formula  symmetry  case  theory  remark  result
beta-Ga2O3  C2/m  Cl on O's site next to Sn on Ga's site  PBE0  at or just beyond a band edge in HSE06  transition level above valence band (+2/0) 4.60 eV; transition level below conduction band (+2/0) 0.30 eV
kesterite BeCu$_2$Se$_4$Sn  -  Li$_{Be}$  r2SCAN with HSE06 band edges  -  transition level above valence band (0/-1) 0.09 eV; transition level below conduction band (0/-1) 1.11 eV